{"compound": "Ni12CuGa3", "space_group": "P4/mmm", "method": "r2SCAN", "free-carrier plasma frequency [eV]": 3.75, "root-mean-square Fermi velocity [×10⁵ m/s]": 3.08, "electrical resistivity times electron MFP [×10⁻¹⁶ Ω m²]": 12.9, "minimum plasma energy ħω_p [eV]": 3.28, "largest principal value of ωp [eV]": 3.97, "product of resistivity and electron mean free path along the most favourable axis [×10⁻¹⁶ Ω m²]": 11.4}
{"compound": "Mn1 Te4 Ti2", "space_group": "C2/m", "method": "r2SCAN", "net spin moment [μB/atom]": 0.42}
{"compound": "Mo1 S4 Se2 Te2 W3", "space_group": "P3m1", "method": "r2SCAN+rVV10", "shear modulus G [GPa]": 37.1, "Young's modulus [GPa]": 90.6, "Poisson's ratio": 0.22, "density [g/cm³]": 8.05, "inverse volume compressibility [GPa]": 40.7, "elastic anisotropy index Aᵁ": 4.3}
{"compound": "Cu4 Pd1 Pt1", "space_group": "F-43m", "method": "r2SCAN", "unscreened Drude plasma frequency ħω_p [eV]": 6.28, "lowest plasmon frequency [eV]": 7.32, "localised surface plasmon Q factor (−ε1/ε2) for 633 nm light": 0.39, "solar energy absorption of an opaque layer [%]": 34, "visible light transmission (VLT) through a 10 nm film [%]": 19, "average interband ε₂ between 800 and 2500 nm": 19}
{"compound": "Ce1 Li3 S6 Y2", "space_group": "C2/m", "method": "r2SCAN", "electron effective mass along an axis tilted 3 degrees from [10−1] [m0]": 0.62, "electron effective mass perpendicular to that direction [m0]": 0.61}
{"compound": "HfZrTiNiPd3As4", "space_group": "Pm", "method": "r2SCAN", "average volume per atom [A^3/atom]": 17.1}
{"compound": "Ba1 Cu1 Se2 Sm1 Te1", "space_group": "Cmcm", "method": "r2SCAN+rVV10 shifted to the HSE06 gap", "refractive index na at 589 nm": 2.93, "refractive index nb at 589 nm": 2.83, "n (E ∥ c, λ = 589 nm)": 2.96}
{"compound": "Tm2CBrCl", "space_group": "P3m1", "method": "r2SCAN+rVV10 shifted to the HSE06 gap", "remark": "4f levels left out", "calculated energy difference ΔE (absorption onset minus band gap) [eV]": 0.13, "photon energy at which the direct absorption coefficient reaches 10 μm⁻¹ [eV]": 1.77, "589 nm absorption coefficient due to k-conserving transitions [per μm]": 20, "ideal PCE at 0.5 μm absorber thickness (direct transitions only) [%]": 25.8}
{"compound": "Sc4Ni2Ir", "space_group": "R-3m", "system": "193Ir Mössbauer spectrum", "method": "r2SCAN", "Ir isomer shift δ (vs. Ir metal) [mm/s]": 2.00}
{"compound": "KNaIn2Br6", "space_group": "R3", "method": "r2SCAN+rVV10", "me* (∥ ab) [m0]": 0.72, "electron effective mass along [001] [m0]": 0.86}
{"compound": "ZnGa5", "space_group": "P4/mmm", "method": "r2SCAN", "Zn–Ga nearest-neighbor distance [Å]": 2.81, "Ga–Ga nearest-neighbor distance [Å]": 2.89}
{"compound": "Ba2 Ca2 Sr3", "space_group": "C2/m", "method": "r2SCAN", "Sr–Ca nearest-neighbor distance [Å]": 4.01, "Ba–Ca nearest-neighbor distance [Å]": 4.14}